Simulation summary

Calculations on Na2HOCl (#99) with evGW0@r2SCAN yield a calculated band-gap energy of 7.78 eV.
With PET-MAD-S 1.6 (machine-learned potential), we obtain for ordered Mg0.25Cd0.5Hg0.25S (#6) (+2.4% [001] uniaxial strain) a mean atomic volume of 25.0 A^3/atom.
With r2SCAN+D3(BJ), we obtain for CuAu-type copper indium disulfide (+0.5% isotropic strain within the (001) plane) a total energy per atom referenced to zero strain of 0.177 meV per atom and an average in-plane stress (tensile positive) of 0.388 GPa.
With EAM (force field), we obtain for Ti2W3 (R-3m) (+2% biaxial strain in the (0001) plane) a mean atomic volume of 17.2 A^3/atom.
With r2SCAN, we obtain for FeTiTe (#216) an incompressibility of 158 GPa.
Calculations on zirconium trisulphide (ZrS3) (#11) (-2% [100] uniaxial strain) with LDA yield a mean atomic volume of 19.3 A^3/atom.
With r2SCAN+D3(BJ)-ATM, we obtain for Li3SbTe4 (#121) (remark: without LO-TO splitting) an ω_max(Γ) of 355 1/cm.
Calculations on titanium(IV) selenide (TiSe2) (#160) with r2SCAN+D3(BJ) (remark: without LO-TO splitting) yield an ω_max(Γ) of 309 1/cm.
With AFQMC, we obtain for strontium acetylide (SrC2) (#136) an E_coh per atom of 5.687 eV atom⁻¹.
Calculations on La2Ge2S3OCl2 (Pm) with PBEsol yield a lowest zone-center optical phonon frequency (negative if imaginary) of 36.29 1/cm.
With r2SCAN+SOC, we obtain for GaSiSb (P-3m1) (on the lattice of GaGeSb) a density of states within about 0.2 eV of the Fermi energy of 0.035 states/eV per atom.
Calculations on CuAuZr (#187) with PBEsol yield an incompressibility of 151 GPa.
Calculations on Au2Nb (#191) with LDA yield a calculated band-gap energy of 0.00 eV.
Calculations on zinc tungsten oxide (ZnWO4) (#88) with N12 yield a formation energy per atom of -1.79 eV atom⁻¹. In the lab, ZnWO4 (sanmartinite, P2/c) shows a formation enthalpy of -294.6 kcal/mol (298 K).
With HSE06, we obtain for Sr2MgSb2 (Cmc21) (-2.4% uniaxial strain along [001]) a mean atomic volume of 33.8 A^3/atom.
With PBEsol, we obtain for PbAuSb (#216) a mean atomic volume of 26.6 A^3/atom.